Simulation summary

NiSi in Pnma, interstitial P
functional: r²SCAN + defect scattering theory
remark: not checked against measurements; a host atom left its site as it relaxed
Tr(Δρ0)/(3c) (c → 0): 31.0 μΩ cm per at.%
dilute-limit defect resistivity per at.% for current along a: 29.1 μΩ cm per at.%
b-axis residual resistivity per atomic percent in the dilute limit: 32.2 μΩ cm per at.%
Δρ0,c per at.% in the dilute limit: 31.8 μΩ cm per at.%

the Σ25 (534)[11-2] symmetric tilt grain boundary in CsCl-type RhAl
functional: r2SCAN meta-GGA
minimum Al–Al separation: 2.48 Å
smallest distance between an aluminum atom and any rhodium atom: 2.40 Å
minimum Rh–Rh separation: 2.60 Å